Calculated properties

| Formula | Case | Functional | Remark | ΔH(298 K) relative to separated reactants [kJ/mol] |
|---|---|---|---|---|
| intermediate of the gas-phase reaction CoCp(CO)2 + SiF(OSiH3)3 → CoF(CO)2 + Si(OSiH3)3(cyclo[CHCHCHCHCH]) | singlet, with both the old and the new bonds; second reactant: a molecular model of a fluoride; surface modeled: silica | r2SCAN-D4//ωB97X-D3(BJ) | not checked against measurements | 188.6 |